DFT results

Within r2SCAN+rVV10, Cl-substituted m-ZrO2(-111), initially bare, with 6.8 O per nm² removed and 2 Cl added for each (1.33 nm² cell) (remark: a rebuilt layer, which a real surface needn't reach; from a provisional projection) is found to have a bond-averaged Cl-Zr ICOHP for added Cl atoms with Zr coordination number 2 of -3.15 eV and an ICOBI bond index of the Cl–Zr bonds, averaged over added Cl with Zr coordination number 2 of 0.50.